Computed values

Q: What does HSE06 hybrid DFT give for a vacant N site next to Mg on the B site (VN–MgB) in cubic BN (F-43m, #216) (charge -1, spin 1/2, about Cs symmetry, nucleus: B with 3 N at 1.52 to 1.61 Å, 2.75 Å from the atom with the most spin, mean of 2 alike)?
A: The e²qQ/h for ¹¹B is -0.74 MHz, the quadrupole asymmetry parameter is 0.30, the spin-up minus spin-down electron count in the atom's Voronoi cell is 0.080 electrons, the s contribution to the site's PAW-sphere spin magnetisation is 0.010 electrons and the p-orbital spin population in the atom's PAW sphere is 0.035 electrons.